Within DFT-r2SCAN, NiAs-type scandium monotelluride is found to have a G of 37 GPa and a modulus of elasticity of 95 GPa.

NbUC2 (R-3m, rhombohedral) (spin-paired calculation) was studied in DFT-r2SCAN, where its volumetric mass density equals 11.44 g/cm³, its cohesive energy Ec equals 7.30 eV/atom and its N(EF) equals 0.857 per eV per atom.

Within DFT-r2SCAN, GaFeBi2O6 (P1, triclinic) is found to have a bulk modulus B of 81 GPa.

NbCaF6 (R-3m, rhombohedral) (temperature: 800) was studied in PET-OMat, where its spread in axial thermal expansivity (largest minus smallest) from 300 to 800 K, by molecular dynamics with a foundation-model potential equals 0.0 10⁻⁶/K.

thortveitite-type scandium pyrogermanate was studied in DD-RSH-CAM with spin-orbit coupling, where its calculated Eg equals 7.98 eV.

Within DFT-PBEsol, BiInTi6 (Pm-3, cubic) is found to have a net spin moment of 0.00 μB/atom.

MnCoN2 (R3m, rhombohedral) was studied in r²SCAN+DMFT at 600 K, paramagnetic, where its band gap of the paramagnetic state from DMFT equals 0.0 eV.

Within r²SCAN+rVV10, SiPN3 (P2_1, monoclinic) is found to have a net spin moment of 0.00 μB/atom.

Within DFT-r2SCAN, a (01-12)-oriented surface of Sn2CuCoHf2 (P3m1, trigonal) (spin-paired calculation) is found to have a surface energy per unit area of 1.71 J m⁻².

Within DFT-r2SCAN, the (0001) surface of TiVGeC (P63mc) is found to have a surface energy per unit area of 2.39 J m⁻².

Within DFT-r2SCAN, cadmium germanium phosphide chalcopyrite is found to have an energy of the α-NaFeO2-type polymorph relative to this structure of 309 meV/atom.

A (001)-oriented surface of CaSbS2Br (C2/m, monoclinic) was studied in r²SCAN+rVV10, where its surface energy per unit area equals 0.30 J m⁻².

Within r²SCAN+rVV10, CuNb2Si2 (P4/mbm, tetragonal) is found to have a bulk modulus B of 188 GPa.

Within r²SCAN+rVV10, GaSbTe (Pnma, orthorhombic) is found to have a G of 10 GPa and a modulus of elasticity of 25 GPa.

Within DFT-r2SCAN, Ga4AuRh5 (P4/mmm, tetragonal) is found to have an atomic volume of 14.0 Å3/atom.

UYS2 (R-3m, rhombohedral) was studied in DFT-r2SCAN, where its atomic volume equals 21.5 Å3/atom.